Calculated properties

Formula, Space group, Case, Method, Remark, Result
monoclinic HfO2, P21/c, "Ta on Hf's site next to Y on Hf's site, charge +1, spin 1/2, about C1 symmetry, nucleus: O with 3 Hf at 2.06 to 2.17 Å, 2.6 Å from the atom with the most spin", r2SCAN on HSE06 geometries, in a test radical the isotropic part was over 25% off the all-electron value, ¹⁷O hyperfine coupling (A_xx + A_yy + A_zz)/3 -22.6 MHz; anisotropic part b of the ¹⁷O hyperfine interaction (A∥ = a_iso + 2b) -20.6 MHz
alpha-Al₂O₃, R3̄c, "Re atom occupying an Al lattice site, charge -1, spin 1/2, about C1 symmetry, nucleus: O with 3 Al at 1.81 to 1.93 Å and 1 Re at 2.09 Å, 2.09 Å from the atom with the most spin", PBEsol on HSE06 geometries, -, ¹⁷O hyperfine coupling (A_xx + A_yy + A_zz)/3 -1.15 MHz; anisotropic part b of the ¹⁷O hyperfine interaction (A∥ = a_iso + 2b) -6.12 MHz; ¹⁷O nuclear quadrupole coupling e²Qq/h 2.83 MHz; ∫(ρ↑ − ρ↓) dV over the atom's Voronoi cell 0.055 electrons
monoclinic ZrO₂, P2₁/c, "Au atom occupying a Zr lattice site, charge +2, spin 1/2, about C1 symmetry, nucleus: O with 3 Zr at 2.07 to 2.13 Å, 2.66 Å from the atom with the most spin", DFT-HSE06, -, ¹⁷O hyperfine coupling (A_xx + A_yy + A_zz)/3 -9.44 MHz; anisotropic part b of the ¹⁷O hyperfine interaction (A∥ = a_iso + 2b) -11.7 MHz; ∫(ρ↑ − ρ↓) dV over the atom's Voronoi cell 0.068 electrons; atomic s spin population ρ_s (PAW sphere) 0.002 electrons; atomic p spin population ρ_p (PAW sphere) 0.060 electrons